DFT results

trigonal In4TeSeS2 [#156] was studied in PBE+D3(BJ), where its Voigt–Reuss–Hill shear modulus equals 15.01 GPa, its polycrystalline Young's modulus (Hill) equals 38.09 GPa, its elastic modulus C11 equals 62.28 GPa, its elastic modulus C12 equals 24.27 GPa, its elastic modulus C13 equals 13.20 GPa and its elastic modulus C33 equals 35.09 GPa.
rhombohedral VTiCN [#160] (-0.5% uniaxial strain along [0001]) was studied in GFN1-xTB (tight binding), where its energy relative to the unstrained structure equals 0.213 meV per atom and its uniaxial stress (tension positive) equals -1.359 GPa.